Compound, Symmetry, Case, Functional, Remark, Result
Mg3ZnSTeSe2, Amm2, on the lattice of Cd3ZnSTeSe2, vdW-DF2, -, Voigt–Reuss–Hill shear modulus 12.93 GPa; E_Hill 33.05 GPa; Poisson's ratio from the Hill-averaged bulk and shear moduli 0.279; isotropic aggregate VP 3.726 km/s; transverse wave speed cT in a polycrystalline solid 2.065 km/s
Hf5CrCo4, P4/mmm, -, r2SCAN, -, calculated band gap 0.00 eV
AgCu2ZrSe4, I-42m, -, SevenNet-l3i5 (machine-learned potential), -, frequency of the lowest Γ-point optical mode (negative values denote imaginary frequencies) 31.14 cm⁻¹
Fe3Al2, Fdd2, -2.4% biaxial strain in the (010) plane, PBEsol, -, lattice parameter along the a axis 8.351 Å; unit-cell parameter b 12.47 Å; lattice parameter c 4.494 Å; D_calc 6.287 g cm⁻³; average nearest-neighbor distance 2.425 Å; shortest Al–X distance (X in the first shell) 2.431 Å
Co5Si, Cmmm, no spin, AM05, -, calculated band gap 0.00 eV
mu-Nb6Co7, R-3m, at 15 GPa, PBEsol, -, density of states within about 0.4 eV of the Fermi energy 1.199 states/eV per atom; spin polarization near the Fermi level -0.20 %; largest on-site spin moment 0.061 μ_B
UPtSb, P63/mmc, -, PBEsol, doubtful: this method may have relaxed the cell to another structure than the given one, density of states within about 0.2 eV of the Fermi energy 1.288 states/eV per atom
Fe2Ga, P-3m1, -, r2SCAN, -, density of states within about 0.2 eV of the Fermi energy 0.306 states/eV per atom; ⟨vF⟩ 6.846 10⁵ m/s; spin polarization near the Fermi level 17.71 %; Voigt–Reuss–Hill shear modulus 69.49 GPa; E_Hill 181.9 GPa; elastic stiffness coefficient c11 300.2 GPa
Sc5Ru4In, P4/mmm, -, PET-OMat-S (machine-learned potential), -, compression modulus 109 GPa
HfMn2Ga4, Immm, -, SevenNet-0 (machine-learned potential), -, heat of formation -0.14 eV per atom
Pd3Al, I4/mmm, -, BLYP, doubtful: it includes the strain energy of another functional's geometry, heat of formation -0.57 eV per atom
Gd3NbO7, C2221, +3% shear strain between [010] and [100], HSE06, -, calculated band gap 4.16 eV